Computed values

a mean-field microkinetic model on RPBE//rev-vdW-DF2 (worse than guessing on published processes) gives thermal atomic layer deposition of ruthenium on Ru(10-15) from ruthenium acetylacetonate (Ru(acac)3) and O2 (doses: 10 Pa for 2 s then 100 Pa for 10 s, with 5 s purges, acac: acetylacetonate) (remark: this model missed its lab check; every site acts as a step edge in the model; the precursor already loosens a ligand as it lands; the model has no sink for the precursor's carbon, so any that stays limits growth; saturation is unsure, as dense layers rebuild the surface; etching; that may be false, as this functional puts deposition too far uphill; etching may be this functional's error) a net number of Ru atoms deposited per unit area per cycle at 300 °C of -190 atoms/nm².